First-principles data

r2SCAN+rVV10 predicts that O2 adsorbed on bare GaP(110) (coverage 0.80 per nm², intact) (remark: at best metastable, as a reacted form is lower in r2SCAN+rVV10) has a shortest O_ads–Ga_surf bond distance of 1.97 angstrom, a shortest O_ads–P_surf bond distance of 1.67 angstrom and a largest O-O bond length change upon adsorption of 0.285 angstrom.